| crystal | space group | method | remark | energy of mixing from Ta6Nb and V6Nb in the R-3 structure [meV/atom] |
|---|---|---|---|---|
| TaV₅Nb | P1̄ | LDA | doubtful: it includes the strain energy of another functional's geometry | 25.11 |
| Ta₉V₃Nb₂ | P1 | LDA | doubtful: it includes the strain energy of another functional's geometry | 30.25 |